DFT results

Q: What does HSE06 give for a Ga dopant on a Ge site (Ga_Ge) in rhombohedral germanium(II) telluride (atoms exchanged with reservoirs of the pure elements) (remark: not checked against measurements)?
A: The E_form (EF at midgap) is -0.46 eV, the favoured charge state with the Fermi energy at the middle of the band gap is -1 e and the defect formation energy at the valence band maximum (q = -1) is -0.10 eV.

Task: estimate the r2SCAN+rVV10 result for acetylacetone (enol) adsorbed on clean (001) surface of C54-type TiSi2 (1.57 nm² of surface per supercell) (remark: the slab has a lower form).
Answer: change in the cell's dipole moment on adsorption (positive if its positive end points outward) 0.40 e Å, adsorbate-induced work function shift -0.47 eV, zero-point vibrational energy correction to E_ads 0.00 eV and adsorption entropy ΔS_ads at 250 °C and 1 bar, harmonic approximation -204 J/(mol K)

Q: What does ωB97M-V/SMD//B3LYP-D4 with no outer waters give for the binding of NH2OH to [Sb(OH)3] in water to give [Sb(NH2OH)(OH)3] (ligand, in any protonation state: hydroxylamine) (remark: not checked against measurements, and ωB97M-V/SMD's mean absolute error on binding constants is 8.1 log units)?
A: The logarithm of the equilibrium constant (log_10 K) at 25 °C is -2.8 and the standard reaction Gibbs energy at 25 °C is 16.1 kJ/mol.

Task: estimate the HSE06-D3(BJ)//r2SCAN+rVV10 result for the etch step (*Si)2(*SiCl)Si• + XeF2(g) → (*Si)2(*SiCl)SiF + XeF(g) (the dangling bond taking F from XeF2) on Cl-terminated Si(100)-(2×1) (one Cl per dimer atom) (simulation box with 1.18 nm² in-plane area) (remark: its k-points omit Γ, so the gap may be too wide).
Answer: calculated pre-reaction bandgap of the thin slab with surface states 1.48 eV, vacuum-aligned HOMO level of the starting slab -6.30 eV, vacuum-referenced lowest unoccupied eigenvalue of the slab prior to the step -4.83 eV, calculated electronic gap of the thin product slab (surface states included, no gas-phase products present) 1.95 eV, highest occupied energy level of the slab relative to vacuum after the reaction step and removal of any gaseous product -6.61 eV and E_LUMO − E_vac of the slab (after the step, any gaseous product desorbed) -4.66 eV

Task: estimate the r2SCAN+rVV10 result for a shorted capacitor of tetragonal (P4mm) BaTiO3 (001) between Pd(001) electrodes (17 cation planes thick, ending in BaO, fcc Pd strained to fit the film, abrupt single-domain model, at the interface that the polarization points toward) (remark: not checked against measurements).
Answer: interfacial separation (outermost film cations to first electrode plane) 2.89 Å, intralayer buckling of the electrode's 1st layer 0.15 Å, QTAIM charge per unit area on the closer half of the electrode -1.29 e/nm², mean Bader charge q_Bader of the film's outermost O -1.24 e and largest outward offset of the film's O from its terminal cation layer -0.11 Å

Q: What does scalar-relativistic LDA give for an isolated pair of neutral Na and Mo atoms (lowest electronic state found, spin-unrestricted) (remark: unlike r2SCAN's)?
A: The net number of unpaired electrons at 0.25 Å is 1.

Task: estimate the optB88-vdW//rev-vdW-DF2 result for Mo(N(CH3)2)4 adsorbed on Mo(110) precovered with 11.4 H per nm² (slab area 1.75 × 10⁻¹⁴ cm² per cell) (remark: the same calculation in rev-vdW-DF2 missed its lab check on clean surfaces; an adsorbed state may be short-lived).
Answer: change in adsorbate binding energy from the clean surface (positive = weakened, negative = strengthened) 1.03 eV

Q: What does r2SCAN+rVV10 give for Cl-covered Ag(100) at a coverage of 3.0 Cl atoms/nm², starting from the clean surface (periodic surface cell, 1.33 nm² in area)?
A: The q_Cl from Bader charge analysis, averaged over added Cl with 4 Ag in the first coordination shell is -0.55 e and the mean Cl-Ag bond length for added Cl bonded to 4 Ag is 2.714 Å.

Task: estimate the binary-encounter-Bethe (BEB) theory on Hartree-Fock orbitals with an ωB97M-V threshold result for gaseous BOBr (name: bromooxoboron) (remark: not checked against measurements).
Answer: electron-impact TICS at 200 eV 4.90 Å², electron-impact TICS at 500 eV 2.91 Å² and electron-impact TICS at 1000 eV 1.77 Å²

Task: estimate the PBEsol on r2SCAN+rVV10 geometries result for a free-standing (110) slab of monoclinic (P21/c) HfO2 with 8 cation layers (each surface carrying 3 added H2O per 38 Å²) (remark: not checked against measurements).
Answer: ΔE vs. bulk m-phase (P21/c) and free H2O at 0 K -110.5 meV per cation

Task: estimate the DD-PBE0 on HSE06 geometries result for a complex of a B dopant on a C site and a C vacancy (B_C–V_C) in 4H-carborundum (4H polytype, charge 0, spin 1/2, on the quasi-cubic site of C and the quasi-cubic site of C, about C1 symmetry, nucleus: Si with 2 C at 1.87 Å and 1 B at 1.92 Å, 3.23 Å from the atom with the most spin).
Answer: N↑ − N↓ in the atom's Voronoi cell 0.111 electrons

When ScAg (Pm-3m) is measured, a = 3.412 Å (CsCl type, 298 K).
Q: What does RPBE give for CsCl-type ScAg?
A: The a-axis length is 3.4789 Å.

Q: What does PBE0-D3(BJ) on r2SCAN+rVV10 geometries give for the reaction Mg-O + H2O → Mg-OH + H-O of one molecule with one Mg-O bond in a-CaMgSi2O6 (at one 1.97 Å bond picked as typical, with the attacked Mg bonded to 6 O, and the leaving O to 1 Si, 1 Mg and 1 Ca at angles of 101° and 129° to the bond) (remark: a learned potential made the glass; the attacked bond doesn't fully break)?
A: The calculated band gap Eg at Γ for the transition structure is 6.27 eV and the calculated Eg(Γ) of the product cell is 6.14 eV.

Q: What does r2SCAN+rVV10 give for one HCl molecule in methyl-terminated OSG (SiCOH) with Me/Si ≈ 0.67 (Si27C18O45H54 cell) (bottleneck geometry for a single cell: centre to nearest atom of the empty glass 1.96 Å, shortest guest–glass separation H···O 1.91 Å) (remark: not checked against measurements; the glass is a bond-switching model; a lower path may be missing)?
A: The ETS − E_gas for permeation (TS: highest point of the easiest path through the glass, gas: free-gas reference state) is -0.17 eV, the diffusion barrier (highest point on the lowest-barrier path through the glass, relative to the lowest-energy site) is 0.24 eV and the change in the permeation barrier due to zero-point motion is 0.06 eV.

Task: estimate the ωB97M-V//ωB97X-D3(BJ) result for the electron-induced heterolytic cleavage SiHFBr2 → SiHFBr⁺ + Br⁻ in the gas phase (remark: not checked against measurements).
Answer: 0 K thermochemical limit for the reaction 8.63 eV

Q: What does r2SCAN on r2SCAN+rVV10 geometries give for a free-standing (011) slab of polar orthorhombic (Pca21) ZrO2 with 8 cation layers (polar axis along c, 1×2 supercell, 1 O²⁻ transferred from the negative to the positive surface per 76 Å²) (remark: not checked against measurements)?
A: The γ_surf (mean of both faces) is 1.6 J/m2, the E_rel (reference: bulk monoclinic P21/c) is 507.9 meV per cation, the energy of the parent bulk crystal relative to the bulk monoclinic (P21/c) phase is 50.0 meV per cation and the vacuum level difference between the polar faces (positive minus negative) is -0.23 eV.

Q: What does rev-vdW-DF2 give for CH substituting for N in freestanding monolayer h-BN (remark: a lower bound, as the guest's own compounds aren't counted; not checked against measurements)?
A: The formation energy of the neutral defect under B-rich conditions, with C from graphite and H from H2 gas is 0.20 eV and the formation energy of the neutral defect under N-rich conditions, with C from graphite and H from H2 gas is 2.75 eV.

Q: What does PBEsol give for a 5-atom Ti cluster on bare cubic TaN(100), distorted (lowest heaped or upright form) (remark: a soft, vacancy-free slab, unlike the real crystal)?
A: The shortest Ti-Ti distance in the cluster is 2.41 Å, the distance to the nearest surface N atom is 1.95 Å, the net atomic charge summed over the cluster, Bader method is 2.33 e, the net Hirshfeld spin moment of the cluster is 0.0 Bohr magnetons and the cluster–support adhesion energy, E_adh (gas-phase cluster fixed in the adsorbed geometry as reference, positive for binding) is 14.02 eV.

Q: What does HSE06 give for a P dopant on an Al site (P_Al) in sapphire (aluminium oxide) (charge -3, spin 1/2, about C1 symmetry, nucleus: O with 3 Al at 1.77 to 1.83 Å, 2.38 Å from the atom with the most spin) (remark: this charge is never the stable one)?
A: The ¹⁷O isotropic hyperfine coupling constant is -78.8 MHz, the ¹⁷O dipolar hyperfine coupling T (A∥ = a_iso + 2T) is -12.7 MHz, the ¹⁷O nuclear quadrupole coupling e²Qq/h is 3.50 MHz, the nuclear quadrupole coupling asymmetry η is 0.68, the N↑ − N↓ in the atom's Voronoi cell is 0.083 electrons and the s contribution to the site's PAW-sphere spin magnetisation is 0.009 electrons.

Task: estimate the ωB97M-V/C-PCM//B3LYP-D4 with no outer waters result for [Ru(H2O)6]3+ + C6H8N3O2- = [Ru(C6H8N3O2)(H2O)3]2+ + 3 H2O (aqueous) (ligand, in any protonation state: L-histidinate) (remark: the same calculation in ωB97M-V/SMD missed its lab check).
Answer: base-10 logarithm of the binding constant K at 25 °C 55.5

Q: What does transition-state theory on optB88-vdW//r2SCAN+rVV10 give for the reaction F* + HfCp(NMe2)3 → NMe2* + Hf(C5H5)F(NMe2)2 (HfCp(NMe2)3 = (cyclopentadienyl)tris(dimethylamido)hafnium) on amorphous SiO2 surface with 4.1 F atoms per nm² (1.45 nm² periodic slab, gas held at 10 Pa) (remark: not checked against measurements; one patch of a glass that a learned potential made; the slab has a lower form)?
A: The log10 of the desorption rate constant of the gaseous product in s⁻¹ at 250 °C is 12.0.

Q: What does r2SCAN-D4//ωB97X-D3(BJ) give for the gas-phase dissociative ionization e⁻ + SnF4(thf) → SnF4 + THF⁺ + 2 e⁻ (thf: tetrahydrofuran) (remark: not checked against measurements)?
A: The 0 K thermochemical limit for the reaction is 10.02 eV.

Q: What does r2SCAN+rVV10 give for a shorted capacitor of wurtzite Al0.86Sc0.14N (0001) between Pt(111) electrodes (8 cation planes thick, ordered alloy with zigzag chains of the rarer cation, fcc Pt strained to fit the film, abrupt single-domain model, at the interface that the polarization points away from) (remark: not checked against measurements)?
A: The interfacial separation (outermost film cations to first electrode plane) is 2.60 Å, the intralayer buckling of the electrode's 1st layer is 0.44 Å, the QTAIM charge per unit area on the closer half of the electrode is 0.97 e/nm², the mean Bader charge q_Bader of the film's outermost N is -1.89 e and the largest outward offset of the film's N from its terminal cation layer is 0.53 Å.

Q: What does PBEsol on HSE06 geometries give for a Sb dopant on a N site (Sb_N) in β-trisilicon tetranitride (charge -1, spin 1/2, on the N site with 3 Si at a mean 1.74 Å, about Cs symmetry, nucleus: Si with 4 N at 1.68 to 1.75 Å, 3.1 Å from the atom with the most spin, mean of 2 alike) (remark: this charge is never the stable one)?
A: The N↑ − N↓ in the atom's Voronoi cell is 0.031 electrons.

Q: What does B2GP-PLYP-D3(BJ)//ωB97X-D3(BJ) give for the gas-phase ion-pair formation e⁻ + Bi(OMe)2 → Bi(OMe)⁻ + OCH3⁺ (rearranged) + e⁻ (remark: not checked against measurements)?
A: The 0 K thermochemical limit for the reaction is 8.20 eV.

Q: What does ωB97X-D3(BJ) give for the product adduct in the gas-phase ligand-exchange reaction of AlH(CH3)2 with Zn(C2H5)2 to give Al(C2H5)(CH3)2 and ZnH(C2H5) (multiplicity = 1)?
A: The r(Al–H) of the scissile bond is 1.79 Å, the Mayer bond order of the reaction's scissile Al–H bond is 0.34, the r(Zn–C) of the scissile bond is 3.57 Å, the Mayer bond order of the reaction's scissile Zn–C bond is 0.00, the Al–C distance (bond formed in the reaction) is 1.96 Å and the Mayer bond order for the aluminum–carbon bond established in the course of the reaction is 1.02.

Q: What does optB88-vdW//rev-vdW-DF2 give for SiCl adsorbed on Si-terminated tetragonal MoSi2(112) (remark: the same calculation in rev-vdW-DF2 missed its lab check; the surface itself rearranges)?
A: The reaction energy to form it from the gases SiH4, HCl and H2 is -0.98 eV.

Q: What does harmonic transition-state theory on rev-vdW-DF2 give for the surface step CH3C(O)O* + O* → CH2C(O)O* + OH* on the (10-15) face of ruthenium (remark: this method missed its lab check on barriers; the barrier may be too low, as DFT didn't follow the whole path)?
A: The log10(kf/s⁻¹) at 200 °C, per site at unit coverages is -6.5, the log10(kf/s⁻¹) at 300 °C, per site at unit coverages is -3.3, the log10(kf/s⁻¹) at 400 °C, per site at unit coverages is -1.1 and the lg(k_rev/s⁻¹) at 300 °C, site-normalised, unit coverages is 2.4.

Q: What does r2SCAN-D4//ωB97X-D3(BJ) give for the gas-phase reaction Hf(CH3O)(MeCp)2(CH3) + SiH3OH → Hf(OSiH3)(MeCp)2(CH3) + CH3OH (second reactant: a molecular model of a lone silanol, in its smallest model; surface modeled: silica) (remark: not checked against measurements)?
A: The ΔrH(298 K) is -22.4 kJ/mol.

Q: What does ωB97M-V/SMD//B3LYP-D4 give for the third transition state in the aqueous cleavage of the Si-N bond of SiH2(NH2)-NHSiH3 (a cluster model of hydrogen-rich nitride or polysilazane) by F⁻ (3 further explicit waters, etchant at 1 mol/L, associative path; at this point: Si-O forms)?
A: The Wiberg index of the scissile Si–N bond to the leaving group is 0.67, the IAO-derived charge of the silicon center is 1.31 e, the charge of the departing N atom in the intrinsic atomic orbital basis is -1.20 e and the Wiberg bond index of the forming Si–O bond is 0.20.

Task: estimate the HSE06 (partly with r2SCAN force constants) + T-matrix and Boltzmann transport result for a Nb dopant on a Ga site (Nb_Ga) in IGZO in R3m (ordered model, q = +2, n_def = 1×10²⁰ cm⁻³, without phonon-carrier scattering) (remark: the same calculation in r2SCAN missed its lab check on dopants that give free carriers; the defect's scattering is probably a little low; the real, disordered material conducts heat much less well).
Answer: mode-averaged phonon-defect scattering rate at 0.5 THz with only the interatomic force constants (IFCs) perturbed 0.010 ns⁻¹, mode-averaged phonon-defect scattering rate at 1 THz with only the interatomic force constants (IFCs) perturbed 0.15 ns⁻¹, mode-averaged phonon-defect scattering rate at 1.5 THz with only the interatomic force constants (IFCs) perturbed 0.73 ns⁻¹, mode-averaged phonon-defect scattering rate at 2 THz with only the interatomic force constants (IFCs) perturbed 2.5 ns⁻¹, mode-averaged phonon-defect scattering rate at 3 THz with only the interatomic force constants (IFCs) perturbed 40 ns⁻¹ and mode-averaged phonon-defect scattering rate at 4 THz with only the interatomic force constants (IFCs) perturbed 53 ns⁻¹

Task: estimate the rev-vdW-DF2 + harmonic transition-state theory result for inward diffusion of H at the ferromagnetic Ni(111) surface (2.1 H/nm², most stable subsurface site at depth ≤ 2.15 Å → most stable site at depth 2.15–4.3 Å, no tunneling correction).
Answer: log₁₀ k (T = 200 °C, k in s⁻¹) 7.1, log₁₀ k (T = 300 °C, k in s⁻¹) 8.1 and log₁₀ k (T = 400 °C, k in s⁻¹) 8.9